DFT results

According to r2SCAN+rVV10, a shorted FeCAP made of (001)-oriented Pca21 Hf0.5Zr0.5O2 and (111)-oriented, titanium-terminated TiN electrodes (8 cation planes thick, ordered alloy, at +1% biaxial strain, rock-salt TiN strained to fit the film, abrupt single-domain model, polarization counted from cubic fluorite, at the interface that the polarization points away from) (remark: not checked against measurements) has a 2D density of Hf(film)···Ti(electrode) close contacts of 13.6 per nm², a min. contact length (film Hf to electrode Ti) of 2.96 Å and a mean interfacial bond length between film Hf and electrode Ti of 3.48 Å.